crystal  space group  functional  result
LaPt4P6  #15  r2SCAN meta-GGA  P 3p orbital occupancy per atom 3.5; centre of gravity of the occupied P 3p states with respect to the Fermi energy -5.10 eV
Y2AlTe  #63  r2SCAN+rVV10  Te 5p orbital occupancy per atom 4.5; centre of gravity of the occupied Te 5p states with respect to the Fermi energy -4.08 eV
Ni2InSn2  #59  r2SCAN meta-GGA  Ni 3d orbital occupancy per atom 9.0; centre of gravity of the occupied Ni 3d states with respect to the Fermi energy -2.19 eV; In 5s orbital occupancy per atom 1.1; centre of gravity of the occupied In 5s states with respect to the Fermi energy -6.68 eV; In 5p orbital occupancy per atom 2.2; centre of gravity of the occupied In 5p states with respect to the Fermi energy -4.57 eV
LaYFe2Ge4  #6  r2SCAN meta-GGA  La 5d orbital occupancy per atom 2.3; centre of gravity of the occupied La 5d states with respect to the Fermi energy -2.68 eV; La 4f orbital occupancy per atom 0.2; centre of gravity of the occupied La 4f states with respect to the Fermi energy -1.75 eV; Y 4d orbital occupancy per atom 2.1; centre of gravity of the occupied Y 4d states with respect to the Fermi energy -2.58 eV
CrGeAsO  #26  r2SCAN meta-GGA  As 4s orbital occupancy per atom 1.6; centre of gravity of the occupied As 4s states with respect to the Fermi energy -11.47 eV; As 4p orbital occupancy per atom 3.8; centre of gravity of the occupied As 4p states with respect to the Fermi energy -3.55 eV; O 2p orbital occupancy per atom 4.9; centre of gravity of the occupied O 2p states with respect to the Fermi energy -5.29 eV
CaRhPdAs2  #119  r2SCAN meta-GGA  Rh 4d orbital occupancy per atom 8.5; centre of gravity of the occupied Rh 4d states with respect to the Fermi energy -2.64 eV; Pd 4d orbital occupancy per atom 9.3; centre of gravity of the occupied Pd 4d states with respect to the Fermi energy -3.76 eV; As 4s orbital occupancy per atom 1.6; centre of gravity of the occupied As 4s states with respect to the Fermi energy -12.05 eV
Ag3Te2  #72  r2SCAN meta-GGA  Ag 4d orbital occupancy per atom 9.9; centre of gravity of the occupied Ag 4d states with respect to the Fermi energy -4.37 eV; Te 5s orbital occupancy per atom 1.9; centre of gravity of the occupied Te 5s states with respect to the Fermi energy -11.35 eV; Te 5p orbital occupancy per atom 4.6; centre of gravity of the occupied Te 5p states with respect to the Fermi energy -2.78 eV
ZrNbCo2  #11  r2SCAN meta-GGA  Zr 4d orbital occupancy per atom 3.1; centre of gravity of the occupied Zr 4d states with respect to the Fermi energy -2.14 eV; Nb 4d orbital occupancy per atom 4.4; centre of gravity of the occupied Nb 4d states with respect to the Fermi energy -2.49 eV; Co 3d orbital occupancy per atom 7.8; centre of gravity of the occupied Co 3d states with respect to the Fermi energy -2.08 eV
Sr3Pb3SnS8  R-3m  r2SCAN+rVV10  Pb 6s orbital occupancy per atom 2.0; occupied Pb 6s band centre relative to the VBM -6.77 eV; Pb 6p orbital occupancy per atom 1.5; Sn 5s orbital occupancy per atom 1.2; occupied Sn 5s band centre relative to the VBM -7.88 eV; Sn 5p orbital occupancy per atom 2.0
Hf3Co4Zn  #166  r2SCAN meta-GGA  Hf 5d orbital occupancy per atom 3.3; centre of gravity of the occupied Hf 5d states with respect to the Fermi energy -2.49 eV; Co 3d orbital occupancy per atom 7.9; centre of gravity of the occupied Co 3d states with respect to the Fermi energy -1.93 eV; Zn 3d orbital occupancy per atom 9.9; centre of gravity of the occupied Zn 3d states with respect to the Fermi energy -6.94 eV
LaCuGa  #194  r2SCAN meta-GGA  Ga 4s orbital occupancy per atom 1.3; centre of gravity of the occupied Ga 4s states with respect to the Fermi energy -6.15 eV; Ga 4p orbital occupancy per atom 2.4; centre of gravity of the occupied Ga 4p states with respect to the Fermi energy -1.66 eV
Mg3Cu13  P4mm  r2SCAN meta-GGA  Cu 3d orbital occupancy per atom 9.8; centre of gravity of the occupied Cu 3d states with respect to the Fermi energy -3.10 eV
Tl2SrCaF6  P21/c  r2SCAN meta-GGA  Tl 6s orbital occupancy per atom 1.9; occupied Tl 6s band centre relative to the VBM -2.09 eV; Tl 6p orbital occupancy per atom 0.4; occupied Tl 6p band centre relative to the VBM -2.32 eV; F 2p orbital occupancy per atom 5.7; occupied F 2p band centre relative to the VBM -2.03 eV
C14H16AlNS2  #2  r2SCAN+rVV10  N 2p orbital occupancy per atom 3.6; occupied N 2p band centre relative to the VBM -5.13 eV; H 1s orbital occupancy per atom 0.8; occupied H 1s band centre relative to the VBM -5.74 eV; Al 3p orbital occupancy per atom 1.2; occupied Al 3p band centre relative to the VBM -3.14 eV
Mg3IrPd2In3  #189  r2SCAN meta-GGA  In 5p orbital occupancy per atom 2.6; centre of gravity of the occupied In 5p states with respect to the Fermi energy -3.22 eV
Nb4C2PS  #187  r2SCAN meta-GGA  S 3p orbital occupancy per atom 4.5; centre of gravity of the occupied S 3p states with respect to the Fermi energy -5.70 eV